Calculated properties

formula & space group & system & theory & remark & result \\
\hline
Hf$_4$AlPb intermetallic & No. 97 & - & HSE06 & - & theoretical electronic band gap 0.00 eV \\
Ag$_2$AlBO$_4$ & No. 82 & - & PBEsol & - & compression modulus 159 GPa \\
yttrium ruthenium silicide (YRuSi) & No. 187 & - & vdW-DF2 & - & volume per atom 21.0 Å³/atom \\
SrBrI & No. 12 & - & r2SCAN+rVV10 & without LO-TO splitting & highest-frequency Γ mode without LO–TO splitting 155 cm-1 \\
PbCd$_4$S$_3$Se$_2$ & No. 12 & - & PBEsol & doubtful: the gap is so narrow that the bands may be inverted & conduction-band effective mass 0.24 m_0 \\
SrH$_2$CaO$_2$BrCl & No. 8 & on the lattice of SrH2PbO2BrCl & evGW0@r2SCAN & - & theoretical electronic band gap 7.38 eV \\
HgCd$_3$SSe$_3$ & No. 8 & - & TASK & - & hole effective mass (harmonic mean over directions) 0.308 m_0 \\
hafnium molybdenum nitride (HfMoN$_2$) & No. 59 & - & r2SCAN & - & DOS within ~0.2 eV of E$_F$ 0.507 states/eV per atom \\
CBrN & Pmmn & at 6 GPa & r2SCAN+D3(BJ) & - & wavenumber of the lowest-lying optical phonon at the Brillouin zone centre (negative if imaginary) 87.24 cm-1 \\
CoPt$_2$Sn intermetallic & No. 123 & - & PET-OMat-S (machine-learned potential) & not the ground state; without LO-TO splitting & highest-frequency Γ mode without LO–TO splitting 191 cm-1 \\
Zr3ScV4Ge4 & I4mm & - & PET-MAD-S 1.6 (machine-learned potential) & - & formation energy from the elements -0.73 eV per atom \\
magnesium lead tin sulfide (MgPb$_2$SnS$_4$) & No. 10 & - & HISS & - & volume per atom 23.7 Å³/atom \\